{"formula": "CH3C(C)CC(CH3)CHO adsorbed on Ru(10-11)", "xc": "rev-vdW-DF2", "net atoms-in-molecules (AIM) charge of the adsorbate [e]": -1.41, "ΔWF on adsorption, 0.93 nm² per adsorbate [eV]": -0.86, "highest adsorbate normal-mode frequency (harmonic approximation) [cm^-1]": 3025}
{"formula": "SiH4 on Cl/Mo(110) at an Cl precoverage of 8.9 atoms/nm²", "case": "1.12 nm² cell", "xc": "rev-vdW-DF2", "remark": "an adsorbed state may be short-lived; it may split as it lands", "net atoms-in-molecules (AIM) charge of the adsorbate [e]": 0.00, "work function change upon adsorption, ΔΦ [eV]": 0.00, "highest adsorbate normal-mode frequency (harmonic approximation) [cm^-1]": 2182}
{"formula": "P2/Ir(211)", "xc": "rev-vdW-DF2", "remark": "a pose with a barely broken bond is lower; some starts fell apart, so it may be short-lived", "net atoms-in-molecules (AIM) charge of the adsorbate [e]": 0.33, "ΔWF on adsorption, 1.09 nm² per adsorbate [eV]": -0.12, "highest adsorbate normal-mode frequency (harmonic approximation) [cm^-1]": 352}
{"formula": "COOH adsorbed on the Rh(111) surface precovered with 6.0 × 10^14 CO/cm²", "case": "1.01 nm² cell", "xc": "rev-vdW-DF2", "net atoms-in-molecules (AIM) charge of the adsorbate [e]": -0.13, "work function change upon adsorption, ΔΦ [eV]": -0.21, "highest adsorbate normal-mode frequency (harmonic approximation) [cm^-1]": 3348}
{"formula": "ZrCl4 adsorbed on silanol-terminated α-quartz SiO2(0001), 9.7 geminal Si–OH nm⁻²", "case": "coverage 0.70 per nm², intact", "xc": "r²SCAN+rVV10", "net QTAIM charge of the adsorbate [e]": -0.04, "shift in the local vacuum level above the surface upon adsorption [eV]": 0.74}
{"formula": "Ni(CO)4 adsorbed on Al/Ni-terminated NiAl(110) precovered with 6.4 CO per nm²", "case": "0.94 nm² cell", "xc": "rev-vdW-DF2", "net atoms-in-molecules (AIM) charge of the adsorbate [e]": -0.01, "work function change upon adsorption, ΔΦ [eV]": -0.20, "highest adsorbate normal-mode frequency (harmonic approximation) [cm^-1]": 2100}
{"formula": "Mn(MeCp)(CO)3 adsorbed on bare Cu(111)", "case": "coverage 1.14 per nm², intact", "xc": "r²SCAN+rVV10", "net QTAIM charge of the adsorbate [e]": -0.08, "adsorption-induced work function change [eV]": -0.75}
{"formula": "acetic acid adsorbed on Si(110), with one H on each top Si atom", "case": "coverage 0.80 per nm², intact", "xc": "r²SCAN+rVV10", "remark": "at best metastable, as a reacted form is lower in r2SCAN+rVV10", "net QTAIM charge of the adsorbate [e]": -0.02, "shift in the local vacuum level above the surface upon adsorption [eV]": -0.16}
{"formula": "NMe3 adsorbed on fluorinated α-Al2O3(0001), with 15.3 bridging F per nm²", "case": "coverage 0.73 per nm², intact", "xc": "r²SCAN+rVV10", "net QTAIM charge of the adsorbate [e]": 0.04, "shift in the local vacuum level above the surface upon adsorption [eV]": -0.26}
{"formula": "CCHC adsorbed on Si/Ti-terminated C54-TiSi2(131) (axes a < b < c)", "xc": "rev-vdW-DF2", "net atoms-in-molecules (AIM) charge of the adsorbate [e]": -2.84, "ΔWF on adsorption, 1.11 nm² per adsorbate [eV]": 0.12, "highest adsorbate normal-mode frequency (harmonic approximation) [cm^-1]": 2906}
{"formula": "HCO on the Si-terminated PtSi(011) surface (axes b < a < c)", "xc": "rev-vdW-DF2", "net atoms-in-molecules (AIM) charge of the adsorbate [e]": -1.38, "ΔWF on adsorption, 1.58 nm² per adsorbate [eV]": -0.03, "highest adsorbate normal-mode frequency (harmonic approximation) [cm^-1]": 3024}